Simulation summary

With the study of adsorption in HSE06 (starting from r2SCAN+rVV10's structures), we obtain for the (110) surface of chalcopyrite AlCuTe₂ a ΔE_ads(CO) at the HSE06 level of -0.49 eV.
With the study of adsorption in HSE06 (starting from r2SCAN+rVV10's structures), we obtain for the (112̄0) surface of Br₆CsU [R3̄] a ΔE_ads(CO) at the HSE06 level of -0.07 eV.
Calculations on the (101̄3) surface of hexagonal GeSb₄Te₇ [P3̄m1] with the study of adsorption in HSE06 (starting from r2SCAN+D4's structures) yield a ΔE_ads(CO) at the HSE06 level of -0.02 eV.
With the study of adsorption in HSE06 (starting from r2SCAN+rVV10's structures), we obtain for the (0001) surface of tetradymite-type Sb₂SeTe₂ [R3̄m] a ΔE_ads(CO) at the HSE06 level of 0.01 eV.
With the study of adsorption in HSE06 (starting from r2SCAN's structures), we obtain for the (230) surface of MgZn3O4 [Pmn21] (slab: large) a ΔE_ads(CO) at the HSE06 level of -0.33 eV.
With the study of adsorption in HSE06 (starting from r2SCAN's structures), we obtain for the (001) surface of AgGeP₃Si [Cm] a ΔE_ads(CO) at the HSE06 level of -0.30 eV.
With the study of adsorption in HSE06 (starting from r2SCAN+rVV10's structures), we obtain for the (001) surface of Sn(SCN)F [Pnma] a ΔE_ads(CO) at the HSE06 level of -0.02 eV.
Calculations on the (112̄0) surface of BiS₃Sc [R3c] with the study of adsorption in HSE06 (starting from r2SCAN+rVV10's structures) yield a ΔE_ads(CO) at the HSE06 level of -0.51 eV.
Calculations on the (001) surface of AgHoTe₂ [P4̄2₁m] with the study of adsorption in HSE06 (starting from r2SCAN's structures) yield a ΔE_ads(CO) at the HSE06 level of -0.46 eV.
Calculations on the (210) surface of Cd4TeSe3 [P-43m] with the study of adsorption in HSE06 (starting from r2SCAN+rVV10's structures) yield a ΔE_ads(CO) at the HSE06 level of -0.19 eV.
Calculations on the (0001) surface of MoO₁₂Sc₆ [R3̄] with the study of adsorption in HSE06 (starting from r2SCAN's structures) yield a ΔE_ads(CO) at the HSE06 level of -0.20 eV, a ΔE_ads(H₂O) at the HSE06 level of -0.70 eV and a HSE06 adsorption energy difference (CO minus H₂O) of 0.50 eV.
Calculations on the (112̄0) surface of Se₃TeZn₄ [R3m] with the study of adsorption in HSE06 (starting from r2SCAN+rVV10's structures) yield a ΔE_ads(CO) at the HSE06 level of -0.21 eV.